First-principles data

| compound | symmetry | system | method | lowest optical phonon at the zone centre (negative if imaginary) [cm⁻¹] |
|---|---|---|---|---|
| BaSrAsI | No. 160 | +0.8% (11-20) biaxial strain | PBEsol | 53.28 |
| SrLa2 | No. 139 | - | vdW-DF3-opt2 | 63.94 |
| SbN9 | No. 148 | - | rVV10 | 60.88 |
| BaRhSi3 | No. 107 | - | SevenNet-0 (machine-learned potential) | 76.50 |
| MgHgS2 | No. 166 | - | PET-OMAD-S (machine-learned potential) | 79.13 |
| NiZnTe | No. 216 | - | WC | 138.3 |
| stibnite Sb2S3 | No. 62 | - | HSE06+D3 | 18.76 |
| AlB3NAs3 | No. 6 | - | GFN1-xTB (tight binding) | 64.87 |